First-principles data

formula  symmetry  system  theory  result
titanium monosilicide  -  (010)-oriented slab, ca. 13 Å thick, outermost titanium exchanged for hafnium  DFT (PBE)  density of states within about 0.2 eV of the Fermi level 0.618 states/eV per atom
In2GaAs3  -  (11-20) film, about 11 Å thick ({110} on the underlying cubic axes), with Sb for the outermost As  DFT (PBE)  ionization energy 4.69 eV
lithium vanadium oxyfluoride  C2/m  (100)-oriented surface, film thickness 8.8 Å  DFT (PBEsol)  surface energy 2.00 J/m2
tungsten disulfide  -  freestanding sheet  DFT (PBE)  ionization energy 5.57 eV
H7OZr4  P-43m  neutral Zr_i center, relative to the pure elements, supercell of 24 atoms  PET-OMat-S (machine-learned potential)  defect formation energy 6.05 eV
Cl12Cs3KTa2  P-4m2  -  PET-OMat-S (machine-learned potential)  volume 32.3 Å³/atom
ordered Zr0.5Ti0.5Si  Pmc21  (010)-oriented surface, film thickness 5.1 Å  BLYP  work function 3.28 eV
AlGaIn2O6  Pm  -  DFT (PBE)  mean electron mass 0.22 m_e